DFT results

| compound | space group | case | method | result |
|---|---|---|---|---|
| orthorhombic AgAlB<sub>4</sub> | #71 | - | RPA@r²SCAN | E<sub>f</sub> 0.30 eV/atom |
| monoclinic Ag<sub>3</sub>AlGa<sub>2</sub>O<sub>6</sub> | #12 | +2% uniaxial strain along [001] | r²SCAN | energy relative to the unstrained structure 2.362 meV/atom; applied uniaxial stress (σ > 0 for tension) 3.414 GPa |